DFT results

At the PET-OMat-S+D3(BJ) (machine-learned potential) level, a two-dimensional (2D) nanosheet of triclinic InSe3 (indium selenide) in P1, no. 1 (number of layers: 1) shows a cleavage energy of 0.34 J/m2.

According to HSE06, the (10-10) surface of Sr2CaAg3 in P-3m1 (4.6 Å film) has a density of states within about 0.2 eV of the Fermi level of 0.495 states/eV per atom.